β-Si3N4(0001) with 6.0 NH2 and 6.0 NH per nm², band of the antisymmetric C-H stretch of CH3 bonded to C (6 modes per cell) at the reacting site after the step N-H* + Hf(NEtMe)4 → N-Hf(NEtMe)3* + HNEtMe, 1.5 nm² cell; r2SCAN+rVV10 (remark: such values missed their lab check in r2SCAN+rVV10; the product may have lower forms); harmonic wavenumber (intensity-weighted mean): 3086 cm-1; anharmonic wavenumber (Morse estimate): 2956 cm-1; harmonic wavenumber with D in place of H: 2284 cm-1
pristine Si(001)(2×1), band of the bend of GeH bonded to three Si (2 modes per cell) at the reacting site after the step AsH3(g) → AsH2* + H* (at neighbouring atoms of two dimers in one row (bare Si and bare Ge)), A<sub>cell</sub> = 2.4 nm²; r2SCAN+rVV10 (remark: the product may have lower forms); harmonic wavenumber (intensity-weighted mean): 555 cm-1; harmonic wavenumber with D in place of H: 395 cm-1
gaseous HCHO, name: formaldehyde; ωB97X-D3(BJ); harmonic wavenumber (mode 1 of 6 in ascending order): 1215 cm-1; harmonic wavenumber (mode 2 of 6 in ascending order): 1273 cm-1; harmonic wavenumber (mode 3 of 6 in ascending order): 1539 cm-1; harmonic wavenumber (mode 4 of 6 in ascending order): 1850 cm-1; harmonic wavenumber (mode 5 of 6 in ascending order): 2930 cm-1; harmonic wavenumber (mode 6 of 6 in ascending order): 2994 cm-1
AlN(10-10) slab with a single H adsorbed on every top-layer N and a single NH<sub>2</sub> on every top-layer Al, band of the free N-H stretch of hydrogen-bonded NH2 bonded to Al (one mode per cell) at the reacting site after the step N-H* + HfCl4 → N-HfCl3* + HCl, A<sub>cell</sub> = 0.9 nm²; rev-vdW-DF2 (remark: the product may have lower forms); harmonic wavenumber: 3463 cm-1